Calculated properties

NbF5 (C2/m, #12) | r2SCAN+rVV10 | electron effective mass mn* (density of states) 6.7 m₀ | effective DOS Nc (T = 300 K) 4.3e+20 cm^-3 | energy separation between the two lowest conduction bands 0.26 eV | valence-band hole effective mass 35 m₀ | valence-band density-of-states effective mass 33 m₀ | VB effective density of states at room temperature 4.9e+21 cm^-3
FrNaPo (P4/nmm, #129) | r2SCAN+rVV10 | electron effective mass mn* (density of states) 0.17 m₀ | effective DOS Nc (T = 300 K) 1.7e+18 cm^-3 | energy separation between the two lowest conduction bands 0.98 eV | valence-band hole effective mass 1.3 m₀ | valence-band density-of-states effective mass 2.1 m₀ | VB effective density of states at room temperature 7.6e+19 cm^-3
Y(HSO4)3·H2O (P-1, #2) | r2SCAN | electron effective mass mn* (density of states) 5.7 m₀ | effective DOS Nc (T = 300 K) 3.5e+20 cm^-3 | energy separation between the two lowest conduction bands 0.01 eV | valence-band hole effective mass 21 m₀ | valence-band density-of-states effective mass 16 m₀ | VB effective density of states at room temperature 1.6e+21 cm^-3
C8H17Cl4N3O4Sn (Ima2, #46) | r2SCAN+rVV10 | electron effective mass mn* (density of states) 6.0 m₀ | effective DOS Nc (T = 300 K) 3.7e+20 cm^-3 | energy separation between the two lowest conduction bands 0.00 eV | valence-band hole effective mass 23 m₀ | valence-band density-of-states effective mass 15 m₀ | VB effective density of states at room temperature 1.4e+21 cm^-3
C6H21BN3P (Cc, #9) | r2SCAN+rVV10 | electron effective mass mn* (density of states) 1.1 m₀ | effective DOS Nc (T = 300 K) 2.7e+19 cm^-3 | energy separation between the two lowest conduction bands 0.54 eV | valence-band hole effective mass 20 m₀ | valence-band density-of-states effective mass 16 m₀ | VB effective density of states at room temperature 1.6e+21 cm^-3
CdIn4I6 (P4/mnc, #128) | r2SCAN+rVV10 | electron effective mass mn* (density of states) 0.32 m₀ | effective DOS Nc (T = 300 K) 4.5e+18 cm^-3 | energy separation between the two lowest conduction bands 0.26 eV | valence-band hole effective mass 0.64 m₀ | valence-band density-of-states effective mass 1.4 m₀ | VB effective density of states at room temperature 4.3e+19 cm^-3
USn2S4 (Pbam, #55) | r2SCAN+rVV10 | electron effective mass mn* (density of states) 3.8 m₀ | effective DOS Nc (T = 300 K) 1.8e+20 cm^-3 | energy distance to the next-lowest conduction band with the same spin orientation 0.00 eV | energy of the opposite-spin conduction band minimum above the CBM 0.27 eV | valence-band hole effective mass 2.8 m₀ | valence-band density-of-states effective mass 4.6 m₀
Zn2CoF6 (C2/c, #15) | r2SCAN+U | electron effective mass mn* (density of states) 0.49 m₀ | effective DOS Nc (T = 300 K) 8.5e+18 cm^-3 | energy distance to the next-lowest conduction band with the same spin orientation 0.51 eV | valence-band density-of-states effective mass 25 m₀ | VB effective density of states at room temperature 3.1e+21 cm^-3 | separation of the two highest valence bands in the VBM spin channel 0.00 eV
K4MgU3O12 (Im-3m, #229) | r2SCAN | electron effective mass mn* (density of states) 17 m₀ | effective DOS Nc (T = 300 K) 1.7e+21 cm^-3 | energy separation between the two lowest conduction bands 0.00 eV | valence-band hole effective mass 16 m₀ | valence-band density-of-states effective mass 34 m₀ | VB effective density of states at room temperature 5e+21 cm^-3
C12H12N4O2S (P-1) | r2SCAN+rVV10 | electron effective mass mn* (density of states) 5.2 m₀ | effective DOS Nc (T = 300 K) 2.9e+20 cm^-3 | energy separation between the two lowest conduction bands 0.01 eV | valence-band hole effective mass 6.7 m₀ | valence-band density-of-states effective mass 6.2 m₀ | VB effective density of states at room temperature 3.8e+20 cm^-3
Ti3Au4Sn4 (I-42m, #121) | r2SCAN | electron effective mass mn* (density of states) 1.8 m₀ | effective DOS Nc (T = 300 K) 6e+19 cm^-3 | energy separation between the two lowest conduction bands 0.00 eV | valence-band hole effective mass 0.81 m₀ | valence-band density-of-states effective mass 2.2 m₀ | VB effective density of states at room temperature 8.2e+19 cm^-3
ordered InSe0.75S0.25 (P63mc, #186) | r2SCAN+rVV10 | electron effective mass mn* (density of states) 0.14 m₀ | effective DOS Nc (T = 300 K) 1.3e+18 cm^-3 | energy separation between the two lowest conduction bands 0.33 eV | valence-band hole effective mass 0.35 m₀ | valence-band density-of-states effective mass 0.80 m₀ | VB effective density of states at room temperature 1.8e+19 cm^-3